Simulation summary

LDA predicts that cubic perovskite O$_{3}$SnSr has a CBM effective mass of 0.17 mₑ. rSCAN predicts that rhombohedral In$_{5}$N$_{6}$Sc in R3 (at the lattice parameters of In$_{5}$AlN$_{6}$) has a CBM effective mass of 0.15 mₑ. PBEsol predicts that orthorhombic ordered Ga$_{0.75}$Al$_{0.25}$N in Amm2 has a CBM effective mass of 0.20 mₑ. PBE gives monoclinic BGaInN$_{4}$Sc in P2/m a CBM effective mass of 0.34 mₑ. WC gives monoclinic PSe$_{3}$Sn in C2/m a CBM effective mass of 0.20 mₑ. PBE gives monoclinic Ge$_{6}$Si$_{5}$Sn in C2 (+2% equibiaxial strain in (010), other strain components zero) (remark: doubtful: the gap is so narrow that the bands may be inverted) a CBM effective mass of 0.13 mₑ. r2SCAN+rVV10 gives orthorhombic Ca$_{2}$O$_{6}$ScTa in Pmm2 (at the lattice parameters of ScPb$_{2}$TaO$_{6}$) (remark: doubtful) a CBM effective mass of 0.81 mₑ. GFN1-xTB (tight binding) predicts that rhombohedral Ge$_{3}$Si$_{11}$ in R3m (ε = +1% along [0001], all other strain components zero) has a CBM effective mass of 0.37 mₑ. In experiments on unstrained CSi (4H, P63mc), the electron mass is 0.36 m_e (conductivity). PBEsol gives 4H-CSi in P6$_{3}$mc (-1.5% isotropic strain within the (10$\bar{1}$0) plane) a CBM effective mass of 0.34 mₑ. r2SCAN gives monoclinic GeN$_{4}$Sn$_{2}$ in Pm (P = 2 GPa) a CBM effective mass of 0.17 mₑ. PBEsol gives trigonal ordered Mg$_{0.5}$Zn$_{0.5}$S$_{0.5}$Se$_{0.5}$ in P3m1 (-1.2% isotropic strain within the (0001) plane) a CBM effective mass of 0.15 mₑ. LDA gives monoclinic ordered Ga$_{1.5}$Al$_{0.5}$O$_{3}$ in Cm (-2% [010] uniaxial strain) a CBM effective mass of 0.28 mₑ. PBEsol gives orthorhombic AsIn$_{6}$P$_{5}$ in C222 (-1.2% isotropic strain within the (001) plane) a CBM effective mass of 0.04 mₑ. PBE predicts that orthorhombic Ba$_{3}$O$_{9}$Ti$_{2}$Zr in Cmmm (-2.4% equibiaxial strain in (001), other strain components zero) has a CBM effective mass of 0.63 mₑ. PBEsol gives orthorhombic FGe$_{2}$N in Aem2 a CBM effective mass of 0.28 mₑ. r2SCAN predicts that orthorhombic BiHf$_{2}$KO$_{6}$ in Pmm2 (+3% [010] uniaxial strain) (remark: doubtful) has a CBM effective mass of 1.17 mₑ. PBEsol predicts that K2TaNbO6 in R3m (at 6 GPa) has a CBM effective mass of 0.38 mₑ. PBE predicts that orthorhombic Ba$_{2}$O$_{6}$SnTi in Amm2 (-2% [001] uniaxial strain) has a CBM effective mass of 0.39 mₑ. PBEsol gives corundum-type Lu$_{2}$S$_{3}$ (remark: doubtful) a CBM effective mass of 0.84 mₑ. PW91+U gives a sheet of Cu2WS4 a CBM effective mass of 1.25 mₑ. r2SCAN predicts that cubic BiCs$_{3}$ in Fm$\bar{3}$m (P = 2 GPa) has a CBM effective mass of 0.40 mₑ. PBE predicts that anti-K2NiF4-type OP$_{2}$Sr$_{4}$ (+4.5% isotropic strain within the (001) plane) has a CBM effective mass of 0.32 mₑ. PBE predicts that orthorhombic Ba$_{2}$CaHf$_{3}$O$_{9}$ in Amm2 has a CBM effective mass of 0.61 mₑ. PW91 predicts that orthorhombic AuO$_{6}$Ti$_{2}$Y in Pmn2$_{1}$ has a CBM effective mass of 1.85 mₑ. LDA predicts that tetragonal GeLuNbO$_{8}$Si in I$\bar{4}$m2 (remark: doubtful) has a CBM effective mass of 2.19 mₑ. PBEsol gives rhombohedral ordered Sn$_{0.5}$Ge$_{2.5}$N$_{4}$ in R$\bar{3}$m a CBM effective mass of 0.15 mₑ. PBE gives monoclinic ordered Mg$_{0.25}$Cd$_{0.25}$Zn$_{0.5}$Te in Pm (-0.75% isotropic strain within the (001) plane) a CBM effective mass of 0.10 mₑ. LDA predicts that cubic BiO$_{6}$Pb$_{2}$Sc in Fm$\bar{3}$m has a CBM effective mass of 0.41 mₑ. LDA gives Ca2ScVO6 in I4/m (-1% biaxial strain in the (001) plane) a CBM effective mass of 0.92 mₑ. PBEsol predicts that BaSrZr2O6 in Amm2 (+4.5% shear strain between [010] and [001]) has a CBM effective mass of 0.65 mₑ. PBEsol gives rhombohedral CdO$_{3}$Si in R32 (at the lattice parameters of ZnSiO$_{3}$) a CBM effective mass of 0.35 mₑ. r2SCAN gives rhombohedral Al$_{4}$As$_{6}$Ga$_{3}$N in R3m (remark: doubtful: the gap is so narrow that the bands may be inverted) a CBM effective mass of 0.11 mₑ.